| Compound | Functional | Remark | Result |
|---|---|---|---|
| B2 NdZn(110)/cubic InP(110) stack | r2SCAN+rVV10 with HSE06 band edges | this method failed a lab check: a barrier's change between two metals on one substrate; 4f levels left out | electron barrier 0.15 eV; hole barrier 1.24 eV |
| rhombohedral SrZrN2(10-14) on top of monoclinic ScTaO4(010) | r2SCAN+rVV10 | - | work of separation 1.40 J/m²; shortest distance across 2.16 Å; interface dipole -1.87 eV |